Calculated properties

Within r2SCAN+rVV10, BeGa2Te2 (Cm, no. 8) is found to have a volume of 25.2 Å³ per atom.
Within HSE, W11O4N16 (Cm) is found to have a volume of 10.3 Å³ per atom.
SnNb2O7 (Cm, no. 8) was studied in r2SCAN+rVV10, where its volume equals 13.9 Å³ per atom.
Within r²SCAN, Lu2ZnO4 (P63/mmc, no. 194) is found to have a volume of 13.3 Å³ per atom.